First-principles data

## CrNa2F4 (#14)
DFT-HSE06 results
high-frequency dielectric constant: 2.02
refraction index: 1.42
birefringence δ: 0.036
normal-incidence reflectance below the band gap: 0.030
optical polarizability: 5.38 Å³ per formula unit

## NiFe2P2O8 (#14)
r2SCAN+U results
per-axis rms displacement of Ni atoms from equilibrium at 0 K: 0.041 angstrom
per-axis rms displacement of Fe atoms from equilibrium at 0 K: 0.043 angstrom
per-axis rms displacement of P atoms from equilibrium at 0 K: 0.040 angstrom
per-axis rms displacement of O atoms from equilibrium at 0 K: 0.056 angstrom

## SnCdNa2S4 (#82)
r2SCAN+rVV10 results
formation energy from the elements: -0.94 eV per atom

## BaMg2P2O8 (#148)
DFT-r2SCAN results
frequency ω of the strongest infrared-active mode: 963 1/cm
highest infrared intensity among the vibrational modes: 3256 km/mol
total infrared absorption intensity: 8054 km/mol
highest polar longitudinal optical phonon frequency: 1172 1/cm

## Bi2Ca2O5 (#2), p-type conduction
DFT-HSE06 results
thermopower S with 1e+18 carriers/cm³ at 900 K: 759 μV K⁻¹
thermopower S with 1e+19 carriers/cm³ at 900 K: 561 μV K⁻¹
thermopower S with 1e+20 carriers/cm³ at 900 K: 362 μV K⁻¹
thermopower S with 1e+21 carriers/cm³ at 900 K: 160 μV K⁻¹

## tetragonal spinel V2MnO4 (#88)
r2SCAN+U results
calculated minimum direct band gap: 1.38 eV

## BeZnTe2 (#115)
DFT-r2SCAN results
refractive index n_⊥ for polarisation normal to c: 2.707
refractive index for light polarized along the c axis: 2.723

## SrCu2O4 (I41/a)
DFT-r2SCAN results
constant-volume specific heat capacity at 298 K: 0.479 kJ/(kg K)

## NH4MnAs3S6 (#146)
DFT-r2SCAN results
vibrational Helmholtz energy A_vib at 50 K: 115 meV atom⁻¹
vibrational Helmholtz energy A_vib at 100 K: 111 meV atom⁻¹
vibrational Helmholtz energy A_vib at 200 K: 96 meV atom⁻¹
vibrational Helmholtz energy A_vib at 298 K: 73 meV atom⁻¹
vibrational Helmholtz energy A_vib at 600 K: -31 meV atom⁻¹
vibrational Helmholtz energy A_vib at 1000 K: -219 meV atom⁻¹

## Zn3MgS4 (#121)
DFT-r2SCAN results
temperature derivative of the energy gap at 300 K: -0.59 meV/K
zero-point renormalization of the band gap: -153 meV
vibrational correction to the energy gap at 300 K including zero-point motion: -265 meV
band gap shift ΔE_g at 300 K relative to 0 K: -112 meV
average ion-clamped dielectric constant: 5.00

## sodium trichloromercurate (NaHgCl3) (#62), mobile electrons
HSE06+SOC results
thermopower S with 1e+18 carriers/cm³ at 300 K: -415 μV K⁻¹
thermopower S with 1e+19 carriers/cm³ at 300 K: -224 μV K⁻¹
thermopower S with 1e+20 carriers/cm³ at 300 K: -76 μV K⁻¹

## ZrCuTlS3 (#63)
DFT-r2SCAN results
per-axis rms displacement of Tl atoms from equilibrium at 298 K: 0.185 angstrom
per-axis rms displacement of Cu atoms from equilibrium at 298 K: 0.117 angstrom
per-axis rms displacement of Zr atoms from equilibrium at 298 K: 0.095 angstrom
per-axis rms displacement of S atoms from equilibrium at 298 K: 0.096 angstrom